DFT results

Mo4Cu3 in Fmmm (+1.2% uniaxial strain along [001]) was studied in HSE06 hybrid DFT, where its density of states within about 0.2 eV of the Fermi level equals 0.572 states/eV per atom. Ti4Si3O in Cmmm was studied in r2SCAN meta-GGA, where its density of states within about 0.2 eV of the Fermi level equals 0.622 states/eV per atom. Within r2SCAN meta-GGA, Hf2Al2C3 in C2/m is found to have a density of states within about 0.2 eV of the Fermi level of 0.251 states/eV per atom. IrNiPd4 in Amm2 was studied in BLYP, where its density of states within about 0.2 eV of the Fermi level equals 1.826 states/eV per atom, its spin polarisation near the Fermi level equals -37.25 % and its largest spin moment on one atom equals 0.934 μB. Within DFT-LDA, NbRh2Zn in Fm-3m is found to have a density of states within about 0.2 eV of the Fermi level of 0.810 states/eV per atom and a mean Fermi velocity of 2.647 10⁵ m/s. Within LAK, TaW7 in P4/mmm (+2% biaxial strain in the (100) plane, other dimensions held) is found to have a density of states within about 0.2 eV of the Fermi level of 0.306 states/eV per atom. 3R-TaS2 (+0.5% biaxial strain in the (0001) plane) was studied in rev-vdW-DF2, where its density of states within about 0.2 eV of the Fermi level equals 0.793 states/eV per atom, its mean Fermi velocity equals 2.567 10⁵ m/s, its energy relative to the unstrained cell equals 0.726 meV/atom and its mean in-plane stress, positive in tension equals 1.287 GPa. Within rMS-RPBEl, Ca3Ag2In in P4/mmm (remark: doubtful) is found to have a density of states within about 0.2 eV of the Fermi level of 0.665 states/eV per atom. Hf4BC3 in Pm-3m (+0.8% uniaxial strain along [111]) was studied in r2SCAN meta-GGA, where its density of states within about 0.2 eV of the Fermi level equals 0.255 states/eV per atom, its energy relative to the unstrained cell equals 0.917 meV/atom and its uniaxial stress, positive in tension equals 3.042 GPa. Within r2SCAN meta-GGA, C54 TiSi2 (+0.75% shear strain between [100] and [001]) is found to have a density of states within about 0.2 eV of the Fermi level of 0.344 states/eV per atom, an energy relative to the unstrained cell of 0.312 meV/atom and a shear stress of 0.916 GPa. MgLa2Cu3Al4 in P-4m2 was studied in MGGAC, where its density of states within about 0.2 eV of the Fermi level equals 0.593 states/eV per atom. An isolated sheet of GeSeTe (-0.5% biaxial strain in its plane) was studied in HSE12s, where its density of states within about 0.2 eV of the Fermi level equals 0.336 states/eV per atom, its energy relative to the unstrained cell equals 0.948 meV/atom and its mean in-plane stress, positive in tension equals -0.394 N/m. Within OFR2, TaV5 in P-3m1 is found to have a density of states within about 0.2 eV of the Fermi level of 1.619 states/eV per atom. HfTi2C4 in Immm was studied in r2SCAN meta-GGA, where its density of states within about 0.2 eV of the Fermi level equals 0.288 states/eV per atom, its shear modulus (Hill average) equals 110.5 GPa, its Young's modulus (Hill average) equals 290.1 GPa, its Poisson's ratio (Hill average) equals 0.312, its longitudinal speed of sound in a polycrystal equals 7.087 km/s and its transverse speed of sound in a polycrystal equals 3.701 km/s. LuZnSn2 in P4/nmm was studied in HISS, where its density of states within about 0.2 eV of the Fermi level equals 0.329 states/eV per atom. CaPdSb in P63/mmc (on the lattice of SrPdSb) was studied in r2SCAN meta-GGA, where its density of states within about 0.2 eV of the Fermi level equals 0.782 states/eV per atom.